native copper oxide modeled as Cu2O(100) with 5.6 bridging OH nm⁻², reaction Ru(EtCp)(NC4H4) → C11H12NRu* + H* (by C-H scission; Ru(EtCp)(NC4H4) = (ethylcyclopentadienyl)(pyrrolyl)ruthenium), A = 1.43 nm² per cell by r2SCAN+rVV10 => Bader charge on the reacting Cu atom in the transition state 0.48 e, Bader charge on the reacting O atom in the transition state -1.17 e, Bader charge on the reacting C atom in the transition state -0.04 e, Bader charge on the reacting H atom in the transition state 0.46 e
bare Cu(111) slab, reaction SiH2(NEt2)2 → SiH(NEt2)2* + H* (SiH2(NEt2)2 = bis(diethylamino)silane), A = 1.48 nm² per cell by r2SCAN+rVV10 => Bader charge on the reacting Cu atom in the transition state -0.11 e, Bader charge on the reacting Si atom in the transition state 2.37 e, Bader charge on the reacting H atom in the transition state -0.29 e